Computed values

- tetragonal SrNb₅O₈ in #83, Bᵢ×, 28-atom host supercell, chemical potentials taken from the elemental phases: DFT-PBEsol E_form 0.16 eV
- tetragonal Pd₂AuIn in #123, Cᵢ×, 32-atom host supercell, chemical potentials taken from the elemental phases: DFT (r2SCAN) E_form 3.49 eV
- Heusler ScCu₂Al, Al(Cu)×, 32-atom host supercell, chemical potentials taken from the elemental phases: DFT (r2SCAN) E_form 0.24 eV
- skutterudite LaPt₄Ge₁₂, Ge(Pt)×, 34-atom host supercell, chemical potentials taken from the elemental phases: hybrid DFT (HSE06) (remark: doubtful: it includes the strain energy of another functional's geometry) E_form 1.74 eV
- cubic WCr₃ in #225, V(Cr)× (next to 8 Cr), supercell size: 32 atoms, chemical potential limit: W-rich: hybrid DFT (HSE06) (remark: doubtful: it includes the strain energy of another functional's geometry) E_form 4.73 eV
- tetragonal ScZrSi in #129, V(Zr)×, 24-atom host supercell, chemical potentials taken from the elemental phases: DFT-PBEsol E_form 1.74 eV
- IrRh in R-3m, neutral Ir vacancy, 32-atom cell, Rh-rich: r²SCAN+D3(BJ)-ATM (remark: doubtful) E_form 1.77 eV
- monoclinic CaPd₂P₂ in #10, Bᵢ×, 30-atom host supercell, chemical potentials taken from the elemental phases: PET-OMat-S (machine-learned potential) E_form 2.36 eV